Simulation summary

Q: What does DFT (PBEsol) give for an orthorhombic Cd₂HgS₂Se(010) slab (Imm2) (4.2-Å-thick slab)?
A: The ionisation energy is 5.55 eV.